First-principles data

DFT (PBE) gives TiSi (Cmmm) (+3% biaxial strain in the (001) plane) a longest distance from Si to its first shell of neighbours of 2.862 Å and a strain normal to the (001) plane of -2.423 %.
DFT (PBE) gives monoclinic ordered NiSi$_{0.75}$Ge$_{0.25}$ (Pm, no. 6) (biaxially strained by -0.75% in the (001) plane) a longest distance from Si to its first shell of neighbours of 2.729 Å and a strain normal to the (001) plane of 0.871 %.